First-principles data

Ru₃Rh₂Pt intermetallic (space group C2/m)
functional: r2SCAN meta-GGA
field gradient Vzz (Pt): 2.68 ×10²¹ V/m²
field gradient's asymmetry (Pt): 0.37

Y₅Ir₂Sn intermetallic (space group I4/mcm), 119Sn Mössbauer effect
functional: r2SCAN meta-GGA
isomer shift against CaSnO3 or SnO2 (Sn): 1.78 mm/s
quadrupole splitting (Sn): 0.25 mm/s
field gradient Vzz (Sn): -2.99 ×10²¹ V/m²
field gradient's asymmetry (Sn): 0.00

gallium aluminum nitride GaAl₂N₃ (space group Cc), substitutional iron on the gallium site
functional: r²SCAN with HSE06 band edges
transition level above valence band (+2/+1): 0.37 eV

KFeP₂O₇ (space group P2₁/c)
functional: r²SCAN+SOC
orbital moments (spins along [1 0 0.48], Fe): 0.013 μB
orbital moments (spins along [1 0 −3], Fe): 0.013 μB

As₂TeSe₂ (space group C2/m), substitutional tin on the arsenic site, lattice site 4i, frac. coords [0.12, 0, 0.43]
functional: r²SCAN+rVV10 with HSE06 band edges
unpaired electrons (charge +1): 0.00

OsCl₂F₃ (space group P-1)
functional: r²SCAN+rVV10
field gradient Vzz (Os): -31.2 ×10²¹ V/m²
field gradient's asymmetry (Os): 0.36
quadrupole coupling size (Os): 649 MHz
highest NQR line (Os): 331 MHz

MoPd₂Au intermetallic (space group P4/mmm)
functional: r2SCAN meta-GGA
field gradient Vzz (Mo): 0.58 ×10²¹ V/m²
quadrupole coupling size (Mo): 0.306 MHz
highest NQR line (Mo): 0.092 MHz
field gradient Vzz (Pd): -0.37 ×10²¹ V/m²

KCl(001) (rock salt type) covered by Ag(001)
functional: r²SCAN+rVV10
spacing: 2.98 Å

yttrium iridium aluminum silicide YIrAl₄Si₂ (space group P4/mmm)
functional: r2SCAN meta-GGA
field gradient Vzz (Si): -0.02 ×10²¹ V/m²

sodium magnesium iridium oxide Na₂MgIrO₄ (space group P2/m)
functional: r2SCAN meta-GGA
quadrupole coupling size (Ir): 282 MHz
highest NQR line (Ir): 156 MHz

MgCu₂ intermetallic (space group Fd-3m)
functional: vdW-DF2
isotropic shear modulus: 26.5 GPa
isotropic Young's modulus: 71.1 GPa
isotropic Poisson's ratio: 0.339
elastic constant C11: 99.0 GPa
elastic constant C12: 61.3 GPa
elastic constant C13: 61.3 GPa
expt.: shear modulus 36 GPa (Voigt average from measured stiffnesses), C11 125 GPa, C12 71.7 GPa

tin tantalum vanadium oxide SnTaV₂O₈ (space group Cmmm)
functional: r2SCAN meta-GGA
spin wave stiffness: 126 meV Å²
exchange stiffness: 1.1 pJ/m

Fe₃Al intermetallic (space group P6₃/mmc)
functional: r²SCAN+SOC
magnetic anisotropy constant: -0.79 MJ/m³
magnetic anisotropy energy: -0.080 meV per magnetic atom
expt.: Fe3Al (phase not stated): magnetic anisotropy constant 0.004 MJ/m³ (quenched, disordered, 13.9 wt% Al)

cobalt iridium germanide CoIr₂Ge₄ (space group C2/m), 193Ir Mössbauer effect
functional: r2SCAN meta-GGA
quadrupole splitting (Ir): 2.84 mm/s
field gradient Vzz (Ir): 18.1 ×10²¹ V/m²
field gradient's asymmetry (Ir): 0.32

IrZnIn₄ intermetallic (space group I4/mcm), 193Ir Mössbauer effect
functional: r2SCAN meta-GGA
quadrupole splitting (Ir): -0.32 mm/s
field gradient Vzz (Ir): -2.05 ×10²¹ V/m²
field gradient's asymmetry (Ir): 0.00

Cu2InAlS4 (space group I-42m)
functional: GW (G0W0@r²SCAN)
theoretical band gap: 1.8 eV

NH₄Fe(HAsO₄)₂ (space group P-1)
functional: r²SCAN+SOC
magnetic anisotropy constant: 0.032 MJ/m³
magnetic anisotropy energy: 0.036 meV per magnetic atom

magnesium cobalt manganese oxide MgCoMn₃O₈ (space group Cm)
functional: r²SCAN+U shifted to the HSE06 gap
refractive index at long wavelengths: 2.36
electronic permittivity: 5.59
refractive index at 589 nm: 2.73
birefringence at long wavelengths: 0.099
birefringence at 589 nm: 0.100
onset of direct absorption at 1 per μm: 1.99 eV

Mg3Pd2AuGa3 (space group P-62m)
functional: r2SCAN meta-GGA
field gradient Vzz (Au): 20.8 ×10²¹ V/m²
field gradient's asymmetry (Au): 0.00
quadrupole coupling size (Au): 276 MHz
highest NQR line (Au): 138 MHz

ScIrAl₂ intermetallic (space group Cmcm)
functional: r2SCAN meta-GGA
field gradient Vzz (Ir): -7.75 ×10²¹ V/m²
field gradient's asymmetry (Ir): 0.03

BaAuSn₂ intermetallic (space group Cmcm)
functional: r2SCAN meta-GGA
field gradient Vzz (Au): 3.67 ×10²¹ V/m²
field gradient's asymmetry (Au): 0.96

CrCoRh₆ intermetallic (space group P4/mmm), neutral missing rhodium atom, Wyck. 2f, frac. coords [0, 0.5, 0], Rh-rich regime
functional: r2SCAN meta-GGA
unrelaxed formation energy: 1.98 eV

lanthanum ruthenium silicide La₂RuSi₂ (space group C2/m)
functional: r2SCAN meta-GGA
field gradient Vzz (Ru): -3.22 ×10²¹ V/m²
field gradient's asymmetry (Ru): 0.48
quadrupole coupling size (Ru): 35.8 MHz
highest NQR line (Ru): 10.3 MHz

Ag₅Au₂Zn₅ intermetallic (space group C2/m)
functional: r2SCAN meta-GGA
field gradient Vzz (Au): 6.58 ×10²¹ V/m²
field gradient's asymmetry (Au): 0.25
quadrupole coupling size (Au): 87.1 MHz
highest NQR line (Au): 44.0 MHz